* CaY2F8 (Fmm2, No. 42), holes: r2SCAN+SOC (remark: The holes are so heavy that they may hop rather than move in bands, which the calculation assumes) highest power factor over relaxation time (300 K) 4.8 ×10¹⁰ W/(m K² s), highest power factor over relaxation time (600 K) 4.5 ×10¹⁰ W/(m K² s), highest power factor over relaxation time (900 K) 5.4 ×10¹⁰ W/(m K² s)
* TeSe4 (Cc, No. 9): r2SCAN+SOC (remark: The undoped crystal's own electrons and holes change the coefficient by 10 μV/K or more up to 10¹⁸ per cm³ at 600 K and up to 10¹⁹ at 900 K, and the second set's often at heavier doping and lower temperature too. Those values hang on the gap, and on giving electrons and holes the same relaxation time. r2SCAN usually makes a gap too narrow. HSE06 gives these bands a gap of 1.09 eV) undoped Seebeck coefficient with scattering by density of states (600 K) 398 μV/K, undoped Seebeck coefficient with scattering by density of states (900 K) 312 μV/K
* CaB2S4 (Cccm), electrons: r2SCAN+SOC Seebeck coefficient at 600 K (doping 1e+18 per cm³) -516 μV/K, Seebeck coefficient at 600 K (doping 1e+19 per cm³) -320 μV/K, Seebeck coefficient at 600 K (doping 1e+20 per cm³) -141 μV/K
* Zr2Pd2AlSb (I-42d): r2SCAN+SOC (remark: The undoped crystal's own electrons and holes change the coefficient by 10 μV/K or more up to 10¹⁹ per cm³ at 600 K and up to 10²⁰ at 900 K, and the second set's often at heavier doping and lower temperature too. Those values, of which some even have their sign reversed, hang on the gap, and on giving electrons and holes the same relaxation time. HSE06 gives these bands a gap of 0.79 eV) undoped conductivity over relaxation time (600 K) 0.025 ×10¹⁸ per Ω m s, undoped conductivity over relaxation time (900 K) 0.39 ×10¹⁸ per Ω m s
* RhBO3 (R-3c): r2SCAN+SOC (remark: The undoped crystal's own electrons and holes change the coefficient by 10 μV/K or more up to 10¹⁸ per cm³ at 900 K, and the second set's often at heavier doping and lower temperature too. Those values hang on the gap, and on giving electrons and holes the same relaxation time. r2SCAN usually makes a gap too narrow. HSE06 gives these bands a gap of 3.13 eV) undoped Seebeck coefficient (900 K) -418 μV/K
* Bi4In2S9 (P-3c1, No. 165), holes: r2SCAN+SOC (remark: The undoped crystal's own electrons and holes change the coefficient by 10 μV/K or more up to 10¹⁸ per cm³ at 600 K and up to 10¹⁹ at 900 K, and the second set's often at heavier doping and lower temperature too. Those values hang on the gap, and on giving electrons and holes the same relaxation time. r2SCAN usually makes a gap too narrow. HSE06 gives these bands a gap of 0.86 eV) Seebeck coefficient at 600 K (doping 1e+18 per cm³) 526 μV/K, Seebeck coefficient at 600 K (doping 1e+19 per cm³) 346 μV/K, Seebeck coefficient at 600 K (doping 1e+20 per cm³) 163 μV/K, Seebeck coefficient at 600 K (doping 1e+21 per cm³) 45 μV/K
* LaCu3Rh4O12 (Im-3): r2SCAN rms displacement along one axis at 298 K (La) 0.067 Å, rms displacement along one axis at 298 K (Cu) 0.060 Å, rms displacement along one axis at 298 K (Rh) 0.052 Å, rms displacement along one axis at 298 K (O) 0.085 Å
* C7H7LaN2O8 (P-1, No. 2), free carriers (electrons): HSE06+SOC (remark: The electrons are so heavy that they may hop rather than move in bands, which the calculation assumes) Seebeck coefficient at 600 K (doping 1e+18 per cm³) -722 μV/K, Seebeck coefficient at 600 K (doping 1e+19 per cm³) -524 μV/K, Seebeck coefficient at 600 K (doping 1e+20 per cm³) -324 μV/K, Seebeck coefficient at 600 K (doping 1e+21 per cm³) -115 μV/K